First-principles data

When KSbBr2F4 (P4_2/m, #84) is calculated with DFT-r2SCAN, the Sb quadrupolar coupling magnitude is 79.0 MHz, the highest Sb NQR frequency is 23.6 MHz, the electric field gradient V_zz at Br is 53.8 ×10²¹ V/m², the EFG asymmetry parameter η at the Br site is 0.04, the Br quadrupolar coupling magnitude is 401 MHz and the highest Br NQR frequency is 201 MHz.
When Ca2Cu2Zn (Immm, #71) is calculated with DFT-r2SCAN, the Cu quadrupolar coupling magnitude is 25.4 MHz, the highest Cu NQR frequency is 13.2 MHz, the electric field gradient V_zz at Zn is 4.13 ×10²¹ V/m², the EFG asymmetry parameter η at the Zn site is 0.48, the Zn quadrupolar coupling magnitude is 12.2 MHz and the highest Zn NQR frequency is 3.51 MHz.
We ran DFT-r2SCAN on HfTi3Nb (P-1, #2) and found that its Nb quadrupolar coupling magnitude is 31.5 MHz and its highest Nb NQR frequency is 5.10 MHz.
We ran DFT-r2SCAN on NaAlB14 (Imma, #74) and found that its Al quadrupolar coupling magnitude is 17.5 MHz and its highest Al NQR frequency is 4.69 MHz.
We ran DFT-r2SCAN on Sc4Ru3Al (P4/mmm, #123) and found that its Al quadrupolar coupling magnitude is 0.729 MHz and its highest Al NQR frequency is 0.219 MHz.
We ran r2SCAN+rVV10 on LiBaP (P6_3/mmc, #194) and found that its Ba quadrupolar coupling magnitude is 26.1 MHz, its highest Ba NQR frequency is 13.1 MHz, its electric field gradient V_zz at P is 0.52 ×10²¹ V/m² and its EFG asymmetry parameter η at the P site is 0.00.
When K2Sc2Sb2O (I4/mmm, #139) is calculated with r2SCAN+rVV10, the Sc quadrupolar coupling magnitude is 10.6 MHz, the highest Sc NQR frequency is 2.06 MHz, the electric field gradient V_zz at Sb is 0.98 ×10²¹ V/m², the EFG asymmetry parameter η at the Sb site is 0.00, the Sb quadrupolar coupling magnitude is 12.8 MHz and the highest Sb NQR frequency is 3.85 MHz.
When Rb3K3CaBr8 (R-3m, #166) is calculated with r2SCAN+rVV10, the K quadrupolar coupling magnitude is 1.20 MHz, the highest K NQR frequency is 0.628 MHz, the electric field gradient V_zz at Ca is 0.163 ×10²¹ V/m², the EFG asymmetry parameter η at the Ca site is 0.00, the Ca quadrupolar coupling magnitude is 0.161 MHz and the highest Ca NQR frequency is 0.034 MHz.
When Ca3Mg2In (P4/mmm, #123) is calculated with DFT-r2SCAN, the In quadrupolar coupling magnitude is 102 MHz and the highest In NQR frequency is 17.0 MHz.
We ran r2SCAN+U on Mn2VSbO6 (P2_1/c, #14) and found that its V quadrupolar coupling magnitude is 7.50 MHz, its highest V NQR frequency is 1.54 MHz, its electric field gradient V_zz at Sb is -1.74 ×10²¹ V/m², its EFG asymmetry parameter η at the Sb site is 0.84, its Sb quadrupolar coupling magnitude is 22.8 MHz and its highest Sb NQR frequency is 6.20 MHz.
We ran DFT-r2SCAN on Ba3Pb(BO3)3 (R-3) and found that its B quadrupolar coupling magnitude is 2.54 MHz and its highest B NQR frequency is 1.30 MHz.
We ran r2SCAN+rVV10 on Y6CuSb2 (P-62m, #189) and found that its Sb quadrupolar coupling magnitude is 36.1 MHz and its highest Sb NQR frequency is 10.8 MHz.
We ran DFT-r2SCAN on LaRuGe2Si (I4mm) and found that its Ru quadrupolar coupling magnitude is 20.0 MHz, its highest Ru NQR frequency is 6.00 MHz, its electric field gradient V_zz at Ge is 17.8 ×10²¹ V/m², its EFG asymmetry parameter η at the Ge site is 0.13, its Ge quadrupolar coupling magnitude is 84.4 MHz and its highest Ge NQR frequency is 14.0 MHz.
When V2RuPd6 (C2/m, #12) is calculated with DFT-r2SCAN, the Ru quadrupolar coupling magnitude is 50.4 MHz and the highest Ru NQR frequency is 15.1 MHz.
We ran DFT-r2SCAN on La5Ru2Pd (I4/mcm, #140) and found that its Pd quadrupolar coupling magnitude is 60.9 MHz and its highest Pd NQR frequency is 18.3 MHz.
When KInCl2F2 (P4/mmm, #123) is calculated with DFT-r2SCAN, the In quadrupolar coupling magnitude is 44.1 MHz, the highest In NQR frequency is 7.36 MHz, the electric field gradient V_zz at Cl is 10.5 ×10²¹ V/m², the EFG asymmetry parameter η at the Cl site is 0.00, the Cl quadrupolar coupling magnitude is 20.8 MHz and the highest Cl NQR frequency is 10.4 MHz.